Task: estimate the DFT-PBEsol result for neutral H at an interstitial site in ordered AlP0.875As0.125 [Pm] (32-atom simulation cell, with respect to the elemental phases) (remark: doubtful).
Answer: formation enthalpy 1.69 eV

Task: estimate the DFT-r2SCAN result for Bi substituting for Ru in B2 VRu [Pm-3m] (1 in 16).
Answer: a-axis lattice constant 3.011 Å, mean dopant-site bond length (CN = 8) 2.690 Å and change in average atomic volume 2.531 %

Q: What does DFT-HSE06 give for the (100) surface of PdAgF4 [C2/m] (3.6 Å film) (remark: doubtful)?
A: The work function φ is 6.78 eV.

Q: What does DFT-PBEsol give for O-site Se (3-fold site) in HfNb3O6 [R-3] (1/24 substitution) (remark: doubtful: two programs disagree under PBEsol)?
A: The substitution energy E_sub is 4.66 eV.